1. NaBeAs (112̄0) surface [P6₃/mmc, No. 194], 5.7 Å thin film: SCAN electron affinity (EA) 3.1 eV
2. orthorhombic tridymite (SiO2) [C2221], (110) surface, 8.7 Å film: LDA electron affinity (EA) 2.7 eV [experiment: SiO2 (amorphous): electron affinity 0.9 eV (300 K, approximate)]